DFT results

DFT (r2SCAN) run on HgF2 (Pnma), +3% uniaxial deformation along [100], cell otherwise fixed finished: wavenumber of the lowest-lying optical phonon at the Brillouin zone centre (negative if imaginary) = 35.16 cm^-1
hybrid DFT (HSE06) run on VCuPd2 (I-4m2) finished: wavenumber of the lowest-lying optical phonon at the Brillouin zone centre (negative if imaginary) = 149.9 cm^-1
DFT (PBEsol) run on In2ScBa (P4/mmm) finished: mean density of states in a window of roughly ±0.2 eV centred on EF = 0.742 states/eV per atom, mean Fermi velocity ⟨vF⟩ = 3.839 10⁵ m/s
MACE-MPA-0+D3(BJ) (machine-learned potential) run on SrLiBi (P63/mmc) finished: heat of formation = -0.87 eV atom⁻¹
DFT (r2SCAN) run on PtMoZr2 (Fm-3m) finished: mean density of states in a window of roughly ±0.2 eV centred on EF = 0.380 states/eV per atom, mean Fermi velocity ⟨vF⟩ = 4.416 10⁵ m/s, Drude plasma energy ħω_p averaged over directions = 3.709 eV, orientationally averaged ρλ figure of merit = 18.54 10⁻¹⁶ Ω m²
DFT (r2SCAN) run on In5P3AsSb (Cm) finished: cell volume per atom = 28.0 A^3/atom
PET-OMAD-S (machine-learned potential) run on Ag2Rh3Sb (P-3m1), -2.4% equibiaxial strain in (0001) finished: wavenumber of the lowest-lying optical phonon at the Brillouin zone centre (negative if imaginary) = 90.14 cm^-1
PET-OMat-S+D3(BJ) (machine-learned potential) run on KSbTe2 (P4mm) finished: heat of formation = -0.38 eV atom⁻¹
HSE06+BSE run on RbK2NaBr4 (P2/m), +3% biaxial strain in the (001) plane, other dimensions held finished: n(589 nm) with excitonic effects = 1.816
hybrid DFT (HSE06) run on Ga4BNP4 (Cm) finished: heat of formation = -0.32 eV atom⁻¹
DFT (r2SCAN) run on SrO2 (Cmcm), +1% equibiaxial strain in (001) finished: E(ε) − E(0) = 1.433 meV per atom, mean in-plane stress (negative in compression) = 1.270 GPa
DFT (r2SCAN) run on Al4InP5 (R3m) finished: wavenumber of the lowest-lying optical phonon at the Brillouin zone centre (negative if imaginary) = 55.10 cm^-1, average lattice thermal conductivity at 300 K = 39.21 W/m-K, lattice thermal conductivity κ⊥ (normal to c) at 300 K = 51.29 W/m-K, direction-averaged lattice contribution to the thermal conductivity at 300 K with every element isotopically pure = 39.27 W/m-K